Simulation summary

crystal, space group, system, method, remark, result
hexagonal Au3Ni3Sn2, P-6m2, -, MACE-MPA-0 (machine-learned potential), -, c11 100.9 GPa; c12 101.7 GPa; c13 110.2 GPa; c33 173.1 GPa; c44 38.72 GPa
rhombohedral BiGaZn6, R-3m, -, PET-OMat-S (machine-learned potential), -, c11 64.40 GPa; c12 45.07 GPa; c13 42.22 GPa; c33 51.80 GPa; c44 -4.89 GPa
rhombohedral Au3Co3Sn2, R3m, -, PET-OMat-S (machine-learned potential), -, c11 118.2 GPa; c12 104.9 GPa; c13 81.49 GPa; c33 104.7 GPa; c44 19.88 GPa
tetragonal titania, P42/nmc, -, DFT (PBE), doubtful: the cell is unstable against strain in DFT, c11 201.7 GPa; c12 366.7 GPa; c13 67.69 GPa; c33 151.4 GPa; c44 -136.1 GPa
rhombohedral BiC2Ta, R3m, -, MACE-MPA-0+D3(BJ) (machine-learned potential), doubtful: it relaxed to a cell whose proportions differ from the given one's by over 8%, c11 176.2 GPa; c12 101.9 GPa; c13 84.83 GPa; c33 187.3 GPa; c44 -9.79 GPa
cubic sodium bromide, Pm-3m, -, DFT (PBE), -, c11 61.67 GPa; c12 0.79 GPa; c44 -2.97 GPa
cubic tantalum metal, Fm-3m, -, DFT (PBEsol), doubtful: the cell is unstable against strain in DFT, c11 100.9 GPa; c12 251.7 GPa; c44 47.80 GPa
cubic AgAuGa2, Fm-3m, -, MACE-MPA-0 (machine-learned potential), -, c11 67.06 GPa; c12 71.45 GPa; c44 -1.35 GPa
InAuO, P4/mmm, -, DFT (PBEsol), doubtful: the cell is unstable against strain in DFT, c11 90.33 GPa; c12 110.5 GPa; c13 91.69 GPa; c33 119.6 GPa; c44 -7.16 GPa
trigonal Mg3SeSi, P3m1, -, MACE-MPA-0 (machine-learned potential), -, c11 34.64 GPa; c12 59.50 GPa; c13 6.15 GPa; c33 30.58 GPa; c44 -23.14 GPa
tetragonal Pb2S3Zn, I4/mmm, -, MACE-MPA-0 (machine-learned potential), -, c11 55.46 GPa; c12 27.13 GPa; c13 3.10 GPa; c33 25.33 GPa; c44 -3.69 GPa
tetragonal MgPSbZn2, P4mm, -, PET-OMat-S (machine-learned potential), -, c11 67.67 GPa; c12 19.22 GPa; c13 24.87 GPa; c33 62.78 GPa; c44 -39.21 GPa
Na3TaS4, I-43m, -, PET-OMat-S (machine-learned potential), -, c11 42.77 GPa; c12 12.49 GPa; c44 -6.79 GPa
Sr2TiRuO6, I4/m, -, MACE-MPA-0 (machine-learned potential), -, c11 236.1 GPa; c12 107.2 GPa; c13 117.5 GPa; c33 257.5 GPa; c44 -41.27 GPa
hexagonal SSeSn, P63mc, on the lattice of MoSSe, PBE+D3(BJ), -, c11 55.11 GPa; c12 38.64 GPa; c13 55.52 GPa; c33 116.9 GPa; c44 -5.73 GPa
tetragonal Ge2SiTa, P-4m2, -, PET-OMat-S (machine-learned potential), -, c11 77.65 GPa; c12 41.81 GPa; c13 76.38 GPa; c33 140.4 GPa; c44 -6.75 GPa